Computed values

LAK + Landauer transport gives interstitial carbon impurity at an asymmetric coincidence boundary (Σ33, 33.6°) with (-2 -13 5)/(-3 -3 2) planes in bcc molybdenum (site ranked 16 of 76 by stability with a machine-learned interatomic potential (1 = most stable), 0.72 solute atoms/nm²) (remark: the same calculation in r2SCAN missed its lab check on pure metals' clean boundaries) a specific resistance added to the clean boundary's of 0.070 fΩ m², a specific resistance of 0.956 fΩ m², a mean electron reflection probability (incident from the (-2 -13 5) grain) of 53.1 %, a mean electron reflection probability (incident from the (-3 -3 2) grain) of 52.6 % and a Landauer conductance per area of 0.5527 ×10¹⁵ S/m². LAK + Landauer transport predicts that the W-doped (10-13)[1-210] symmetric tilt grain boundary in hcp Ru (Ru-site substitution, solute areal density 2.25 nm⁻²) (remark: the same calculation in r2SCAN missed its lab check on pure metals' clean boundaries; may not be converged) has a specific resistance added to the clean boundary's of 0.066 fΩ m², a specific resistance of 0.385 fΩ m², a mean electron reflection probability of 40.4 % and a Landauer conductance per area of 1.051 ×10¹⁵ S/m².